Simulation summary

Task: estimate the ωB97X-D3(BJ) result for the gas-phase silyl-transfer TS leading from the reactants SiBr$_{4}$ and Si$_{2}$Cl$_{6}$ to the products SiBr$_{3}$SiCl$_{3}$ and SiBrCl$_{3}$ (singlet path).
Answer: d(Si–Br) of the forming bond 2.33 angstrom and Mayer bond order of the forming Si-Br bond 0.82